Simulation summary

r²SCAN predicts that ZnCr$_{5}$S$_{8}$ (space group I$\bar{4}$m2, #119) has an elastic stiffness constant C$_{11}$ of 156 GPa, an elastic stiffness constant C$_{12}$ of 70.2 GPa, an elastic stiffness constant C$_{13}$ of 71.4 GPa, an elastic stiffness constant C$_{33}$ of 109 GPa, an elastic stiffness constant C$_{44}$ of 44.7 GPa and an elastic stiffness constant C$_{66}$ of 42.3 GPa.
r²SCAN+rVV10 predicts that Sb$_{8}$S$_{3}$ (space group R$\bar{3}$m, #166) has an elastic stiffness constant C$_{11}$ of 99.1 GPa, an elastic stiffness constant C$_{12}$ of 34.6 GPa, an elastic stiffness constant C$_{13}$ of 26.8 GPa, an elastic stiffness constant C$_{33}$ of 31.7 GPa, an elastic stiffness constant C$_{44}$ of 31.6 GPa and an elastic stiffness constant C$_{14}$ of -16.3 GPa.